First-principles data

formula & space group & case & functional & remark & highest optical phonon frequency at Γ [1/cm] \\
\hline
InZrF$_5$ & Imm2 & - & PBEsol & without LO-TO splitting & 578 \\
MgBiO$_3$ & R$\bar{3}$ & -1% biaxial strain in the (10-10) plane & PBEsol & without LO-TO splitting & 567 \\
Ba$_3$Ti$_2$S$_6$ & I4/mmm & +1% biaxial strain in the (001) plane & PBEsol & without LO-TO splitting & 391 \\
Rb$_2$SeBr$_4$ & I4/mmm & +2% biaxial strain in the (110) plane & SG4 & without LO-TO splitting & 183 \\
NiSn & P63/mmc & - & HSE06 & without LO-TO splitting & 267 \\
SrFeF6 & R-3 & - & r2SCAN & without LO-TO splitting & 575 \\
CaMnRhP$_2$ & I$\bar{4}$m2 & +0.5% uniaxial strain along [100] & r2SCAN & without LO-TO splitting & 391 \\
HfMnAu$_4$ & P4/mmm & at 8 GPa & MACE-MPA-0 (machine-learned potential) & without LO-TO splitting & 202 \\
Rb$_2$TlPO$_4$ & Imm2 & - & PBEsol & without LO-TO splitting & 991 \\
ScZrZn2 & Fm-3m & - & PBEsol & without LO-TO splitting & 233 \\
ordered Sc$_3$Ta$_{0.5}$Nb$_{0.5}$O & Fm$\bar{3}$m & - & PBEsol & without LO-TO splitting & 421 \\
B19 TiPd & Pmma & +2.4% biaxial strain in the (100) plane & HSE12 & without LO-TO splitting & 228 \\
stannite Cu$_2$HgSnSe$_4$ & - & +0.5% uniaxial strain along [110] & SevenNet-l3i5+D3(BJ) (machine-learned potential) & without LO-TO splitting & 224 \\
AgInC4N4 & P-43m & - & PBEsol & without LO-TO splitting & 2227 \\
LaRu2SiAs & I4mm & -1% biaxial strain in the (001) plane & HSE06 & without LO-TO splitting & 389 \\
Hg$_3$NCl$_3$ & Pm & - & PBEsol & without LO-TO splitting & 538 \\
SrYZn$_2$Ga$_2$ & P$\bar{3}$m1 & - & HSE06 & without LO-TO splitting & 204 \\
CdLa$_2$PbO$_6$ & R3 & - & r2SCAN & without LO-TO splitting & 546 \\
Cr$_3$Co$_4$Zn & R$\bar{3}$m & - & PBEsol & without LO-TO splitting & 277 \\
Co$_2$InGe$_2$ & P$\bar{3}$m1 & - & PBEsol & without LO-TO splitting & 323 \\
ScAg$_3$As$_2$O$_8$ & C2/m & +3% uniaxial strain along [010], other dimensions held & r2SCAN & without LO-TO splitting & 841 \\
Zr$_3$Cu & P4/mmm & - & PBEsol & without LO-TO splitting & 197 \\
MgMnP & P4/nmm & - & PBEsol & without LO-TO splitting & 373 \\
ordered SbSeBr$_{0.75}$Cl$_{0.25}$ & Cm & - & LDA & without LO-TO splitting & 228 \\
Y3Zn2Al & P4/mmm & - & HSE06 & without LO-TO splitting & 237 \\
SrPt$_2$B$_2$N & I4/mmm & at 5 GPa & PET-OMat-S (machine-learned potential) & without LO-TO splitting & 1299 \\
BeCdSn$_2$Bi$_4$ & I$\bar{4}$ & - & r2SCAN & without LO-TO splitting & 408 \\
Co$_2$PtNi$_2$ & C2/m & - & SevenNet-0 (machine-learned potential) & without LO-TO splitting & 230 \\
Cd$_2$OS & P3m1 & at 0.5 GPa & r2SCAN & without LO-TO splitting & 423 \\
SrAg$_2$S$_2$ & I4/mmm & - & PET-OMAD-S+D3(BJ) (machine-learned potential) & without LO-TO splitting & 278 \\
HfNi$_2$Si$_2$ & I4/mmm & - & PET-MAD-S 1.6 (machine-learned potential) & without LO-TO splitting & 528 \\
Hf$_2$ZnN & P6$_3$/mmc & at 4.5 GPa & r2SCAN & without LO-TO splitting & 559 \\